crystal, space group, case, functional, remark, result
CH2 adsorbed on the clean α-Al2O3(0001) surface, -, "non-dissociative adsorption, θ = 0.73 nm⁻²", ωB97M-V//r²SCAN+rVV10, not checked against measurements, binding energy to the surface (negative if bound) -3.05 eV
Ta2AlC, P63/mmc, Co migration by the interstitial mechanism, optB86b-vdW on r²SCAN geometries, not checked against measurements, "in-plane migration barrier, (001) plane 0.75 eV; Em (3D), upper bound 6.25 eV; solution energy at the highest saddle point, relative to bulk Co 1.31 eV"
cubic Au, "Fm-3m, No. 225", Fe substituting for Au at an intrinsic stacking fault (ISF) on (111), r2SCAN, this method missed its lab check; an electronic state is unsure, Δγ per 1% of sites (dilute random solution estimate) 1.7 mJ/m²
gas-phase dissociative electron attachment e⁻ + SiCl2(SMe) → SiCl(SMe)⁻ + Cl, -, -, B2GP-PLYP-D3(BJ)//ωB97X-D3(BJ), not checked against measurements, thermochemical threshold Eth(0 K) 1.95 eV
Si, -, "substitutional As atom next to a native Si interstitial (As(Si)–Si(i)), charge +1, atom: As with 5 Si at 2.36 to 3.00 Å, part of the defect", HSE06 ΔSCF on r²SCAN geometries, such values missed their lab check; one k-point can split like atoms by about 0.3 eV, As 3d XPS chemical shift vs. As on the Si site (q = +1) -0.59 eV
layered hexagonal (held flat) Al0.67Sc0.33N with Ti on 12.5% of the cation sites and compensating vacancies on 4.17% of the cation sites, -, "stress-free, one quasi-random Al24Sc16Ti6N48 cell", r²SCAN+rVV10, -, CN_eff(Al) 4.5; mean bond distance of Al to its bonded neighbours 1.975 Å; CN_eff(Sc) 4.8; mean bond distance of Sc to its bonded neighbours 2.112 Å; CN_eff(Ti) 4.5; mean bond distance of Ti to its bonded neighbours 1.981 Å
WOF2 on the (110) surface of tungsten, -, -, r²SCAN+rVV10//rev-vdW-DF2, the same calculation in rev-vdW-DF2 missed its lab check on binding energies, harmonic Gibbs free energy of adsorption at 10 Pa and 200 °C -3.68 eV; harmonic Gibbs free energy of adsorption at 10 Pa and 300 °C -3.40 eV; harmonic Gibbs free energy of adsorption at 10 Pa and 400 °C -3.12 eV
the reaction Ti(CH3CH(CH2)CH3)I3* → Ti(CH3C(CH2)CH3)I3* + H* on Al-terminated γ-TiAl(110), -, -, optB88-vdW//rev-vdW-DF2, the same calculation in rev-vdW-DF2 missed its lab check; further bonds break past the saddle, "ETS − EIS, with the adsorbed reactant as initial state 1.13 eV"
"CoSi2(111) (bare, Si-Co-Si termination)", -, "reacted SiH4 (split into SiH3 (on Co) and H (on Co and Si)), adsorbate coverage of 0.91 per nm²", r²SCAN on r²SCAN+rVV10 geometries, other products may be lower, post-adsorption work function φ 5.34 eV
Al substituting for Co at the coincidence interface of Si-terminated CoSi2(111) with Ta-terminated WC-type TaN(0001), -, "area per solute 0.86 nm², supercell with 7:12 surface cells, rotation angle 10.9°, in-plane strains in TaN of -2.2% and -2.2%", r2SCAN, "not checked against measurements; an idealized interface, with no sites tried inside the TaN; the conductor would break within itself first", surface segregation energy of a substitutional solute from bulk CoSi2 onto the CoSi2 fracture surface (< 0 when bound) -1.76 eV
dissociation of adsorbed MoO2NCl into adsorbed MoO2Cl and N on Mo/N-terminated β-Mo2N(001), -, -, RPBE//rev-vdW-DF2, this method puts whole depositions too far uphill, reaction energy for separately adsorbed reactants and products -0.26 eV
β-Si3N4, -, "B substituting for Si next to a missing N atom (B(Si)–v(N)), charge +1, spin 1/2, on the N site with 3 Si at a mean 1.73 Å, about Cs symmetry, nucleus: N with 3 Si at 1.70 to 1.75 Å, 1.7 Å from the atom with the most spin, mean of 2 alike", HSE06, this charge is never the stable one, a_iso(¹⁴N) 7.41 MHz; b(¹⁴N) in A∥ = a + 2b 1.99 MHz; ¹⁴N NQCC -2.28 MHz; asymmetry parameter of the electric-field-gradient (EFG) tensor 0.23; spin-up minus spin-down electron count in the atom's Voronoi cell 0.037 electrons; spin-up minus spin-down s occupation in the atom's PAW sphere 0.003 electrons
protonolysis reaction RuOF4(g) + N2H4(g) → RuO(NH2NH)F3(g) + HF(g), -, -, transition-state theory with Eckart tunneling on CCSD(T)//ωB97X-D3(BJ), "the same calculation in ωB97M-V missed its lab check on rates; in ωB97M-V at 300 °C it's limited by collisions, so only an upper bound; overstated, as the saddle lies below the reactants; its basis overbinds saddles with such heavy atoms, so the barrier is probably too low", log10 k_HPL at 100 °C (k in cm³/molecule/s) -9.4; log10 k_HPL at 200 °C (k in cm³/molecule/s) -9.3; log10 k_HPL at 300 °C (k in cm³/molecule/s) -9.3; log10 k_HPL at 400 °C (k in cm³/molecule/s) -9.3
"Hf-doped layered hexagonal Al0.75Sc0.25N with charge-compensating cation vacancies (Hf on 6.25%, vacancies on 2.08% of cation sites), layers held flat", -, "σ = 0, single SQS configuration, Al32Sc12Hf3N48", r²SCAN+rVV10, not checked against measurements, lattice parameter a 3.424 Å; c 4.299 Å
dissociation of adsorbed CH3F into adsorbed CH3 and F on Cu(111), -, -, optB88-vdW//rev-vdW-DF2, not checked against measurements, reaction energy for separately adsorbed reactants and products -0.23 eV
Ge–F bond cleavage in Ge(OH)3-F by HCl in aqueous solution, -, "3 extra explicit H2O, [preassociated etchant] = 1 M, associative mechanism", ωB97M-V/C-PCM//B3LYP-D4, this method missed its lab check, "Gibbs free energy of association of the separated reactants into the reactant complex at 25 °C 21.3 kJ/mol; relative Gibbs energy of TS1 (Ge-Cl formation, 25 °C, separated reactants taken as zero) 15.1 kJ/mol; ΔGIM relative to the sum of the isolated reactants (adduct intermediate, T = 25 °C) 5.3 kJ/mol; Gibbs free energy ΔG at 25 °C of the second transition state, in which the Ge–F bond breaks and H is transferred, referenced to infinitely separated reactants 29.1 kJ/mol; Gibbs free energy change from the separated reactants to the product complex at 25 °C 10.3 kJ/mol"